Simulation summary

Crystal; Symmetry; Theory; Remark; E_f [eV per atom]; measured
Se2TlY; I4/mcm; vdW-DF2; -; -1.37; -
Cd2PbS3; I-4m2; DFT (LDA); doubtful: it includes the strain energy of another functional's geometry; -0.53; -
Al2NbRu; I-4m2; DFT-r2SCAN; -; -0.41; -
TiS2 (titanium disulfide); I41/amd; DFT-PBEsol; -; -1.21; TiS2 (A (low-temperature solid), P-3m1): formation enthalpy -407.1 kJ/mol, or -1.4064 eV/atom (298 K)
Al3Pt; Pm-3n; DFT-PBEsol; -; -0.53; -
Al3N2P; I-4m2; DFT-PBEsol; -; -0.96; -
CaGe2Si2; P-3m1; DFT-PBEsol; -; -0.15; -
As4BaPd4Sr; Cmmm; PET-OMat-S (machine-learned potential); -; -0.75; -
BCHf2; R-3m; MACE-MPA-0 (machine-learned potential); -; -0.70; -
fluorite-type lanthanum dihydride; Fm-3m; DFT (LDA); -; -0.77; formation enthalpy -48.3 kcal/mol (298 K)
SSc4Se3; Pm-3m; DFT-PBEsol; -; -1.74; -
BeLiP; P4/nmm; DFT-PBEsol; -; -0.60; -
Li2ZnGe; F-43m; MS2; doubtful: it includes the strain energy of another functional's geometry; -0.31; -
Ge3Mg8Si; Pm-3m; PET-OMAD-S (machine-learned potential); -; -0.26; -
Ge3Pt2; P-3m1; DFT (LDA); -; -0.24; -
LiO3Br; R3m; LAK; doubtful: it includes the strain energy of another functional's geometry; -0.69; LiO3Br (phase not stated): formation enthalpy -356.4 kJ/mol (single crystal, 298 K)